We ran HSE06 on r2SCAN geometries on a Ga atom (bonded to 4 O; 3.87 Å from the defect) at an O vacancy holding two H (charge 0; as two H on metals; the missing O was bonded to 2 In and 1 Ga; nearest metals In at 1.8 Å, Ga at 1.8 Å, In at 2.3 Å, Ga at 3.1 Å and Ga at 3.2 Å) in a-In–Ga–Zn–O with cation ratio In:Ga:Zn = 1:3:2 (remark: such values missed their lab check; a learned potential made the glass; the sign means little, as η is near 1) and found that its quadrupole coupling C_Q of ⁷¹Ga is -19.9 MHz.
When an extra Zn atom in amorphous In2O3 (charge +2, mean over cells) is calculated with r2SCAN (remark: a learned potential made the glass), the Bader charge of Zn (at the transition state of migration) is 1.27 e, the net spin moment (at the transition state of migration) is 0 μB, the distance from Zn to its nearest atom (at the transition state of migration) is 1.90 Å and the strain energy of the glass (at the transition state of migration) is 3.82 eV.
We ran ωB97M-V//r2SCAN+rVV10 on O3 on an initially clean TiO2(101) surface, anatase polymorph (intact molecule, surface coverage 0.86 nm^-2) and found that its adsorption energy (negative if bound) is -0.52 eV.
We ran RPBE + transition-state theory with a kT/h prefactor on an As dangling bond with one As, one Ga and one In back-bond near the Al2O3/As-terminated In0.5Ga0.5As(001) interface (1.4 Å into the In0.5Ga0.5As from interface 2, the lower As-terminated (001) face of In0.5Ga0.5As against Al2O3, total charge 0, reaction: As• + NH3 → As-NH2 + H) (remark: one path at one site in one model; the bonds that change differ from those named; the released atom ends up bonded, not free; not checked against measurements) and found that its log10 of the zero-point-corrected forward rate per second (at 125 °C) is 3.8 and its log10 of the zero-point-corrected forward rate per second (at 400 °C) is 7.8.
When gas-phase elimination of an atomic chlorine anion from LaCl3(PH3)⁻ to leave LaCl2(PH3) is calculated with ωB97M-V//ωB97X-D3(BJ) (remark: not checked against measurements), the dissociation energy at 0 K is 2.90 eV.
We ran r2SCAN+rVV10 on wurtzite AlN with In on 25% of the cation sites, with the dopants filling whole columns along c (stress-free, Al36In12N48 cell) and found that its static permittivity perpendicular to c (at fixed strain) is 8.75 and its static permittivity along c (at fixed strain) is 10.15.
We ran rev-vdW-DF2 on the reaction Ti(N(CH3)2)2CpN* → Ti(N(CH3)2)2(Cp)* + N* on N/Ti-terminated TiN(100) (remark: this method missed its lab check; a much lower path may exist; DFT didn't follow the whole path) and found that its activation barrier from the adsorbed reactant is 2.31 eV.
When the initial uptake of isopropoxodimethylaluminium with no inhibitor on clean W(110) vs. amorphous SiO2 with 4.1 OH/nm² (under 10 Pa of precursor) is calculated with transition-state theory on optB88-vdW//r2SCAN+rVV10 (no better than guessing on published processes) (remark: r2SCAN+rVV10 missed its lab check on sticking probabilities; first steps on ideal surfaces, not a film's selectivity; one patch of a glass that a learned potential made; the reference surface relaxed to a lower form; the slab has a lower form; this approach missed its lab check on selectivity; uptake on SiO2 may be too high; uptake on W(110) may be too high), the log10 of the uptake rate on W(110) over that on SiO2 (150 °C) is 0.0, the log10 of the uptake rate on W(110) over that on SiO2 (250 °C) is 0.0 and the log10 of the uptake rate on W(110) over that on SiO2 (350 °C) is 0.0.